B9 Mg1 N1 (R-3m) by r2SCAN+SOC => electrical conductivity per relaxation time σ/τ of the undoped material at 900 K 0.00010 ×10¹⁸ per Ω m s
Pt1 Se1 Sn1 (Pca21) by HSE06+SOC => electrical conductivity per relaxation time σ/τ of the undoped material at 600 K 0.013 ×10¹⁸ per Ω m s, electrical conductivity per relaxation time σ/τ of the undoped material at 900 K 0.24 ×10¹⁸ per Ω m s
Ba2 Ca1 O6 Pd3 (Fmmm) by r2SCAN+SOC => undoped electrical conductivity over relaxation time along the a axis at 900 K 0.00051 ×10¹⁸ per Ω m s, σb/τ (undoped, 900 K) 0.00022 ×10¹⁸ per Ω m s, undoped electrical conductivity over relaxation time along the c axis at 900 K 0.00019 ×10¹⁸ per Ω m s
Ag3 S4 V1 (Pmn21) by HSE06+SOC => electrical conductivity per relaxation time σ/τ of the undoped material at 900 K 0.0021 ×10¹⁸ per Ω m s